First-principles data

tetragonal MgMnP in P4/nmm, no. 129, Pb at the Mg position (Pb_Mg), substituted fraction x = 1/8 by DFT (r2SCAN) → a-axis length 3.921 Å, c 6.409 Å, average distance from the dopant site to its 9 nearest neighbors 2.966 Å, ΔV_atom/V_atom 13.19 %
Pd₇Ni₅, (100) slab, roughly 11 angstroms thick by DFT (PBEsol) → a-axis length 2.677 Å, b lattice parameter 10.69 Å, nearest-neighbor distance averaged over all atoms 2.523 Å, thickness between the outermost atoms 9.263 Å
Sn4Sb2TeSe in Fmm2 by DFT (r2SCAN) → a-axis length 8.696 Å, b lattice parameter 12.27 Å, c 8.845 Å
cubic EuHg in Pm3̄m, no. 221 by DFT (PBEsol) → a-axis length 3.797 Å [lab value: a = 3.88 Å (CsCl type, 298 K)]
tetragonal CdZn₅Te₆ in P4̄m2, no. 115 by DFT (r2SCAN) → a-axis length 4.370 Å, c 18.64 Å
SrNi₄P₂, (001) slab, thickness t ≈ 9 Å (ordered-cell indices) by DFT (PBEsol) → a-axis length 10.27 Å, b lattice parameter 10.27 Å, nearest-neighbor distance averaged over all atoms 2.328 Å, thickness between the outermost atoms 8.053 Å
tetragonal Y₂AuZn₃Ga₄ in P4̄m2, no. 115 by DFT (r2SCAN) → a-axis length 4.152 Å, c 10.62 Å
tetragonal Fe₄Ir₂GaGe in P4̄m2, no. 115, Sn at the Ga position (Sn_Ga), substituted fraction x = 1/4 by DFT (PBEsol) → a-axis length 4.151 Å, c 5.896 Å, average distance from the dopant site to its 8 nearest neighbors 2.614 Å, ΔV_atom/V_atom 1.636 %
LaY4Al2 in R-3m by DFT (r2SCAN) → a-axis length 5.396 Å, c 23.69 Å, density 4.573 g cm⁻³, nearest-neighbor distance averaged over all atoms 3.101 Å, minimum nearest-neighbour distance 2.983 Å
CoPdZn6 in P4/mmm, Fe substituting for Pd, 1 in 4 by DFT (r2SCAN) → a-axis length 3.829 Å, c 7.233 Å, average distance from the dopant site to its 12 nearest neighbors 2.666 Å, ΔV_atom/V_atom 0.855 %
FeIr2Pt in I-4m2 by DFT (PBEsol) → a-axis length 3.802 Å, c 7.580 Å, density 19.26 g cm⁻³, nearest-neighbor distance averaged over all atoms 2.684 Å, minimum nearest-neighbour distance 2.684 Å
tetragonal BaCaNi₂Si₂ in P4mm, no. 99, Lu at the Ba position (Lu_Ba), substituted fraction x = 1/4 by DFT (r2SCAN) → a-axis length 3.971 Å, c 8.265 Å, average distance from the dopant site to its 8 nearest neighbors 2.900 Å, ΔV_atom/V_atom -6.636 %
tetragonal TiNb₂Sb in P4₂/mmc, no. 131, Pb at the Sb position (Pb_Sb), substituted fraction x = 1/8 by DFT (r2SCAN) → a-axis length 5.259 Å, c 5.282 Å, average distance from the dopant site to its 12 nearest neighbors 2.984 Å, ΔV_atom/V_atom 0.561 %
trigonal VPt₃Se₅Te₃ in P3m1, no. 156, In at the Pt position (In_Pt) (site 3 of 3), substituted fraction x = 1/9 by r²SCAN+D3(BJ) → a-axis length 3.822 Å, c 21.67 Å, average distance from the dopant site to its 6 nearest neighbors 2.799 Å, ΔV_atom/V_atom 2.579 %
La5AgSn2 in I4/mmm by DFT (r2SCAN) → a-axis length 7.280 Å, c 9.240 Å
tetragonal Ba₃Mg₄La in P4/mmm, no. 123, Y at the La position (Y_La), substituted fraction x = 1/4 by DFT (r2SCAN) → a-axis length 4.176 Å, c 17.66 Å, average distance from the dopant site to its 8 nearest neighbors 3.302 Å, ΔV_atom/V_atom -1.249 %
orthorhombic Fe₅PtPdNi in Pmm2, no. 25 by DFT (r2SCAN) → a-axis length 3.604 Å, b lattice parameter 3.755 Å, c 7.573 Å
FeCo2 in R3m, Al substituting for Co (16-fold site), 1 in 16 by DFT (PBEsol) → a-axis length 4.584 Å, c 11.04 Å, average distance from the dopant site to its 16 nearest neighbors 2.723 Å, ΔV_atom/V_atom 0.981 %
FrTl2In in P21/m by DFT (PBEsol) → a-axis length 6.913 Å, b lattice parameter 4.933 Å, c 9.200 Å
monoclinic Ba₂AlSiP in P2₁/m, no. 11 by hybrid DFT (HSE06) → a-axis length 7.953 Å, b lattice parameter 4.344 Å, c 9.836 Å, density 3.687 g cm⁻³, nearest-neighbor distance averaged over all atoms 2.666 Å, β (conventional cell) 107.0 degrees
In3Ga3N5As in P3m1 by DFT (r2SCAN) → a-axis length 3.479 Å, c 17.38 Å
CuInGe2O6 in R3, Pb substituting for Cu, 1 in 4 by DFT (r2SCAN) → a-axis length 5.237 Å, c 13.35 Å, average distance from the dopant site to its 3 nearest neighbors 2.354 Å, ΔV_atom/V_atom 4.356 %
Ba2Au in I4/mmm by DFT (r2SCAN) → a-axis length 4.062 Å, c 15.23 Å
orthorhombic Ca₅Cu₂In in Fmmm, no. 69, Ga at the In position (Ga_In), substituted fraction x = 1/4 by DFT (PBEsol) → a-axis length 10.98 Å, b lattice parameter 11.00 Å, c 14.49 Å, average distance from the dopant site to its 10 nearest neighbors 3.321 Å, ΔV_atom/V_atom -1.073 %
tetragonal Ni₈Al in I4/mmm, no. 139 by DFT (PBEsol) → a-axis length 7.388 Å, c 3.491 Å, density 8.653 g cm⁻³, nearest-neighbor distance averaged over all atoms 2.444 Å, minimum nearest-neighbour distance 2.439 Å
monoclinic Sr₃Ga₂Sn₃ in P2₁/m, no. 11, Ge at the Sn position (Ge_Sn) (9-fold site), substituted fraction x = 1/12 by DFT (r2SCAN) → a-axis length 4.706 Å, b lattice parameter 16.00 Å, c 6.566 Å, average distance from the dopant site to its 2 nearest neighbors 2.698 Å, ΔV_atom/V_atom -1.090 %
cubic magnesium orthosilicate (Mg₂SiO₄) in Fd3̄m, no. 227, Cd at the Mg position (Cd_Mg), substituted fraction x = 1/16 by hybrid DFT (HSE06) → a-axis length 8.105 Å, average distance from the dopant site to its 6 nearest neighbors 2.212 Å, ΔV_atom/V_atom 1.688 %
tetragonal RbLaSiC₄N₈ in I4̄, no. 82 by DFT (r2SCAN) → a-axis length 8.520 Å, c 6.865 Å
Li2NiIn in F-43m, Zn substituting for Li (next to 4 Li and 4 Ni), 1 in 16 by DFT (r2SCAN) → a-axis length 6.150 Å, average distance from the dopant site to its 8 nearest neighbors 2.610 Å, ΔV_atom/V_atom -0.366 %
cubic Ta₆GaSb in Pm3̄, no. 200 by DFT (r2SCAN) → a-axis length 5.223 Å
triclinic Ti₄Ta₃NbC₈ in P1̄, no. 2 by DFT (r2SCAN) → a-axis length 3.116 Å, b lattice parameter 5.396 Å, c 10.30 Å
monoclinic InGa₃Al₄As₈ in Cm, no. 8 by DFT (r2SCAN) → a-axis length 7.011 Å, b lattice parameter 4.048 Å, c 26.58 Å